With DFT (PBEsol), we obtain for Hg3AsClI2 in Pm, No. 6 an E_form of -0.35 eV/atom.
Calculations on Al2SnSi3O11 in P1, No. 1 with rigid-ion Morse (force field) (remark: doubtful: it includes the strain energy of another functional's geometry) yield a formation energy referenced to the P-1 phases of Al2Si4O11 and Al2Sn4O11 of 144.0 meV/atom.
Calculations on Pb5SnTe6 in C2/m, No. 12 (+1.5% equibiaxial strain in (100)) with hybrid DFT (HSE06) yield a volume per atom of 34.7 Å³ per atom.
Calculations on Li5H4F in C2/m with DFT (PBEsol) yield a lowest zone-center optical phonon frequency (negative if imaginary) of 231.0 cm-1.
With MACE-MPA-0 (machine-learned potential), we obtain for NbRuIrCu in Pmmm, No. 47 a lowest zone-center optical phonon frequency (negative if imaginary) of 116.4 cm-1.
With DFT (PBEsol), we obtain for Zr2Ag3 in P4/nmm, No. 129 a bulk elastic modulus of 127 GPa.
Calculations on ScY2AlN4 in R-3m, No. 166 with HSE12 yield a calculated energy gap of 1.59 eV.
Calculations on ZnHg4SSeTe3 in Cm, No. 8 with hybrid DFT (HSE06) yield an E_form of -0.35 eV/atom.
With DFT (r2SCAN), we obtain for Ni2Fe3 in Immm, No. 71 (remark: doubtful: it relaxed to a cell whose proportions differ from the given one's by over 8%) a volume per atom of 11.4 Å³ per atom.
Calculations on Mg2NiGa3 in Pmm2 with PET-OMat-S (machine-learned potential) yield a volume per atom of 17.1 Å³ per atom.
With PET-OMat-S (machine-learned potential), we obtain for ZrNiCuAl in P-3m1, No. 164 a volume per atom of 15.1 Å³ per atom.
With r²SCAN+D3(BJ), we obtain for Rb2TeO2F4 in I4/m, No. 87 a lowest zone-center optical phonon frequency (negative if imaginary) of 43.77 cm-1, a mean electronic dielectric constant ε_∞ of 2.162, a zero-frequency electronic refractive index (directional average) of 1.470 and a signed birefringence (n_ε − n_ω) of 0.043.
Calculations on Cd2Zn4TeSSe4 in P1, No. 1 with DFT (PBEsol) yield an electron band mass of 0.08 mₑ.
With PET-OMAD-S (machine-learned potential), we obtain for CaZnAgSi2 in I-4m2, No. 119 a Voigt–Reuss–Hill shear modulus of 46.16 GPa, an E_VRH of 116.3 GPa, an elastic modulus C11 of 144.7 GPa, an elastic modulus C12 of 31.80 GPa, an elastic modulus C13 of 52.66 GPa and an elastic modulus C33 of 170.9 GPa.
With SevenNet-0 (machine-learned potential), we obtain for MgCd2ZnSO3 in Pm (+1.6% uniaxial strain along [010]) a lowest zone-center optical phonon frequency (negative if imaginary) of 61.68 cm-1.
With DFT (r2SCAN), we obtain for AgNi2AlO4 in I-42m, No. 121 a net magnetic moment μ of 0.50 μ_B/atom.
Calculations on ZrTiPd2Si4 in P4mm, No. 99 with DFT (r2SCAN) yield an electron-phonon resistivity at 300 K of 54.9 μΩ-cm.
With r²SCAN+rVV10, we obtain for ZnCu6Si in P-6m2, No. 187 a density of states within about 0.2 eV of the Fermi energy of 0.280 states/eV per atom.
Calculations on RbSrSb in P4/nmm, No. 129 with PET-OMat-S (machine-learned potential) yield a lowest zone-center optical phonon frequency (negative if imaginary) of 30.07 cm-1.
Calculations on ScAsS3 in R3c with DFT (r2SCAN) yield a volume per atom of 24.2 Å³ per atom.
With DFT (PBEsol), we obtain for ZrAl2Ga in I4/mmm an E_form of -0.52 eV/atom.
Calculations on SnSi4Ge2C in Cm, No. 8 with DFT (r2SCAN) yield a lattice parameter a of 12.45 Å, a b-axis lattice constant of 3.738 Å, a c of 6.697 Å, a volumetric mass density of 4.199 g/cm3, an average nearest-neighbor distance ⟨d_NN⟩ of 2.189 Å and a lattice angle β of the conventional cell of 99.81 °.
Calculations on Ca2Pd2Li in Immm, No. 71 with HISS yield a density of states within about 0.2 eV of the Fermi energy of 0.308 states/eV per atom.
With PET-OMat-S (machine-learned potential), we obtain for V2CuGa in P4/mmm, No. 123 a Voigt–Reuss–Hill shear modulus of 60.61 GPa, an E_VRH of 158.7 GPa, an elastic modulus C11 of 165.6 GPa, an elastic modulus C12 of 133.5 GPa, an elastic modulus C13 of 112.4 GPa and an elastic modulus C33 of 202.7 GPa.